Calculated properties

Within ωB97X-D3(BJ), the reactant complex of the gas-phase protolysis Ta(CH3)3Cl2 + CH3OH → Ta(CH3O)(CH3)2Cl2 + CH4 (singlet) is found to have a ΔS with respect to the free reactants at 298 K and 1 bar of -158.6 J/(mol K) and a sum of Hirshfeld charges on the atoms of the first reactant of -0.18 e.
the product complex of the gas-phase ligand exchange Rh(acac)(cod) + Al(CH3)2Cl → Rh(cod)Cl + Al(acac)(CH3)2 (singlet; acac: acetylacetonate, cod: 1,5-cyclooctadiene) was studied in ωB97X-D3(BJ), where its ΔS with respect to the free reactants at 298 K and 1 bar equals -205.0 J/(mol K), its additional inter-reactant Rh–Al bond distance equals 2.53 Å, its Mayer bond order of the additional Rh–Al bond between the two reactants equals 0.35, its additional inter-reactant Rh–C bond distance equals 2.12 Å, its Mayer bond order of the additional Rh–C bond between the two reactants equals 0.74 and its sum of Hirshfeld charges on the atoms of the first reactant equals 0.18 e.
Within ωB97X-D3(BJ), the reactant complex of the gas-phase protolysis Ta(CH3O)2F3 + CH3OH → Ta(CH3O)3F2 + HF (singlet) is found to have a ΔS with respect to the free reactants at 298 K and 1 bar of -163.2 J/(mol K) and a sum of Hirshfeld charges on the atoms of the first reactant of -0.23 e.
Within ωB97X-D3(BJ), the product complex of the gas-phase silylation Rh(Me-amd)(CO)2 + SiH4 → Rh(SiH3)(CO)2 + HMe-amd (singlet; HMe-amd: N,N'-dimethylacetamidine, Me-amd: N,N'-dimethylacetamidinate) is found to have a ΔS with respect to the free reactants at 298 K and 1 bar of -131.6 J/(mol K), an additional inter-reactant C–Si bond distance of 2.88 Å, a Mayer bond order of the additional C–Si bond between the two reactants of 0.16 and a sum of Hirshfeld charges on the atoms of the first reactant of 0.11 e.
an intermediate of the gas-phase ligand exchange Cu(dmap)2 + SiH2I2 → Cu(dmap)I + SiH2IOCH(CH2N(CH3)2)(CH3) (doublet, with both the old and the new bonds; dmap: 1-dimethylamino-2-propoxide) was studied in ωB97X-D3(BJ), where its ΔS with respect to the free reactants at 298 K and 1 bar equals -192.4 J/(mol K), its sum of Hirshfeld charges on the atoms of the first reactant equals 0.32 e and its net spin population (α − β) on the first reactant moiety equals 0.99.
the reactant complex of the gas-phase ligand exchange ScH2Cl + AlH3 → ScH3 + AlH2Cl (singlet) was studied in ωB97X-D3(BJ), where its ΔS with respect to the free reactants at 298 K and 1 bar equals -138.7 J/(mol K), its additional inter-reactant Sc–Al bond distance equals 2.84 Å, its Mayer bond order of the additional Sc–Al bond between the two reactants equals 0.37, its additional inter-reactant H–Al bond distance equals 1.71 Å, its Mayer bond order of the additional H–Al bond between the two reactants equals 0.50 and its sum of Hirshfeld charges on the atoms of the first reactant equals 0.05 e.
Within ωB97X-D3(BJ), the gas-phase Sc(N(CH3)2)3·OH complex preceding the abstraction that gives Sc(CH3NCH2)(N(CH3)2)2 and H2O (doublet) is found to have a ΔS with respect to the free reactants at 298 K and 1 bar of -131.0 J/(mol K), an additional inter-reactant Sc–O bond distance of 1.91 Å, a Mayer bond order of the additional Sc–O bond between the two reactants of 0.88, a sum of Hirshfeld charges on the atoms of the first reactant of 0.31 e and a net spin population (α − β) on the first reactant moiety of 1.00.
Within ωB97X-D3(BJ), the association complex formed by InH2F and BH3 in the gas phase before they exchange ligands to yield InH3 and BH2F (singlet) is found to have a ΔS with respect to the free reactants at 298 K and 1 bar of -133.5 J/(mol K), an additional inter-reactant In–B bond distance of 2.33 Å, a Mayer bond order of the additional In–B bond between the two reactants of 0.39, an additional inter-reactant H–B bond distance of 1.29 Å, a Mayer bond order of the additional H–B bond between the two reactants of 0.61 and a sum of Hirshfeld charges on the atoms of the first reactant of 0.23 e.
the product complex of the gas-phase protolysis Rh(hfac)(CO)2 + HI → RhI(CO)2 + Hhfac (singlet; Hhfac: hexafluoroacetylacetone (enol), hfac: hexafluoroacetylacetonate) was studied in ωB97X-D3(BJ), where its ΔS with respect to the free reactants at 298 K and 1 bar equals -126.8 J/(mol K) and its sum of Hirshfeld charges on the atoms of the first reactant equals 0.13 e.
Within ωB97X-D3(BJ), the reactant complex of the gas-phase ligand exchange SnCl2 + SiH2I2 → SnClI + SiH2ClI (singlet) is found to have a ΔS with respect to the free reactants at 298 K and 1 bar of -157.9 J/(mol K) and a sum of Hirshfeld charges on the atoms of the first reactant of -0.17 e.
the post-reaction complex for the gas-phase ligand metathesis RuF5 + Al(C2H5)3 → Ru(C2H5)F4 + Al(C2H5)2F (quartet) was studied in ωB97X-D3(BJ) (ωB97X-V for some structures), where its ΔS with respect to the free reactants at 298 K and 1 bar equals -154.4 J/(mol K).
the reactant complex (RC) of Sb(N(CH3)2)3 + CH3OH → Sb(N(CH3)2)2(CH3O) + HN(CH3)2, a gas-phase protolysis (singlet) was studied in ωB97X-D3(BJ), where its ΔS with respect to the free reactants at 298 K and 1 bar equals -148.2 J/(mol K) and its sum of Hirshfeld charges on the atoms of the first reactant equals 0.09 e.
an intermediate of the gas-phase ligand exchange Nb(N(CH3)2)5 + BH3 → NbH(N(CH3)2)4 + BH2N(CH3)2 (singlet, with both the old and the new bonds) was studied in ωB97X-D3(BJ), where its ΔS with respect to the free reactants at 298 K and 1 bar equals -162.7 J/(mol K), its additional inter-reactant Nb–B bond distance equals 2.63 Å, its Mayer bond order of the additional Nb–B bond between the two reactants equals 0.21 and its sum of Hirshfeld charges on the atoms of the first reactant equals 0.29 e.
Within ωB97X-D3(BJ), the reactant complex of the gas-phase protolysis Cu(iPr-amd) + CH3CH(CH3)OH → Cu(CH3CH(CH3)O) + HiPr-amd (singlet; HiPr-amd: N,N'-diisopropylacetamidine, iPr-amd: N,N'-diisopropylacetamidinate) is found to have a ΔS with respect to the free reactants at 298 K and 1 bar of -188.3 J/(mol K) and a sum of Hirshfeld charges on the atoms of the first reactant of 0.03 e.
the reactant complex of the gas-phase ligand exchange Co(EtCp)2 + AlH3 → CoH(EtCp) + AlH2(EtCp) (doublet) was studied in ωB97X-D3(BJ), where its ΔS with respect to the free reactants at 298 K and 1 bar equals -147.7 J/(mol K), its sum of Hirshfeld charges on the atoms of the first reactant equals 0.21 e and its net spin population (α − β) on the first reactant moiety equals 1.00.
the post-reaction complex for the gas-phase ligand metathesis Al(CH3)2Cl + SiH2I2 → Al(CH3)2I + SiH2ClI (singlet) was studied in ωB97X-D3(BJ), where its ΔS with respect to the free reactants at 298 K and 1 bar equals -163.5 J/(mol K) and its sum of Hirshfeld charges on the atoms of the first reactant equals 0.04 e.